lanthanum yttrium oxide LaY₃O₆ (space group #5) | DFT (r2SCAN) | nearest-neighbour Y–O distance: 2.24 Å | nearest-neighbour La–O distance: 2.34 Å
NaEuAsS₄ (space group #40) | DFT (r2SCAN) | nearest-neighbour As–S distance: 2.19 Å | nearest-neighbour Na–S distance: 2.71 Å | nearest-neighbour Eu–S distance: 2.91 Å
β′-AgZn | DFT (r2SCAN) | nearest-neighbour Ag–Zn distance: 2.72 Å
strontium tantalum oxide Sr₆Ta₂O₁₁ (space group #1) | DFT (r2SCAN) | nearest-neighbour Ta–O distance: 1.88 Å | nearest-neighbour Sr–O distance: 2.39 Å
lanthanum indium oxide LaInO₃ (space group #185) | DFT (r2SCAN) | nearest-neighbour In–O distance: 2.07 Å | nearest-neighbour La–O distance: 2.43 Å
indium fluoride InF₂ (space group #15) | DFT (r2SCAN) | nearest-neighbour In–F distance: 2.06 Å
AgPtAsS₂ (space group #36) | DFT (r2SCAN) | nearest-neighbour As–S distance: 2.25 Å | nearest-neighbour Pt–S distance: 2.39 Å | nearest-neighbour Ag–S distance: 2.44 Å
K2Cu2ThS4 (space group C2/m) | DFT (r2SCAN) | nearest-neighbour Cu–S distance: 2.35 Å | nearest-neighbour Th–S distance: 2.78 Å | nearest-neighbour K–S distance: 3.19 Å
potassium lanthanum chloride K₂LaCl₅ (space group #62) | r2SCAN+rVV10 | nearest-neighbour La–Cl distance: 2.80 Å | nearest-neighbour K–Cl distance: 3.13 Å
TiF4 (space group Pnma) | r2SCAN+rVV10 | nearest-neighbour Ti–F distance: 1.73 Å
cesium uranium oxide Cs₂UO₄ (space group #139) | DFT (r2SCAN) | nearest-neighbour U–O distance: 1.92 Å | nearest-neighbour Cs–O distance: 3.14 Å
YbRu2P2 (space group I4/mmm) | DFT (r2SCAN) | nearest-neighbour Ru–P distance: 2.33 Å | nearest-neighbour Yb–P distance: 3.10 Å